Computed values

When Ti1 W1 Zn6 (P4/mmm) is calculated with rev-vdW-DF2, the theoretical Eg is 0.00 eV.

We ran r2SCAN on a 2D sheet of Ga2 S1 Se1 (ε_biax = +3% in plane) and found that its theoretical Eg is 1.85 eV.

We ran rev-vdW-DF2 on In2ClI (Amm2) and found that its theoretical Eg is 1.02 eV.

We ran rev-vdW-DF2 on S1 Se1 Sn1 Zn1 (P-6m2) and found that its theoretical Eg is 0.91 eV.

When Pt1 S4 Zr1 (P2/m) (under uniaxial strain of +2% in the [010] direction) is calculated with r2SCAN+rVV10, the theoretical Eg is 0.68 eV.

We ran PBE0 on cadmium diarsenide (I4122) and found that its theoretical Eg is 1.75 eV. Experimentally, it has a band gap of 1.0 eV (approximate value, crystalline).

When Ga2AsSb (Pmm2) is calculated with HSEsol, the theoretical Eg is 0.64 eV. In experiments on GaAs0.5Sb0.5 (alloy, F-43m), the band gap is 0.81 eV.

We ran PBEsol+U on GdPtHgZn (F-43m) and found that its theoretical Eg is 0.00 eV.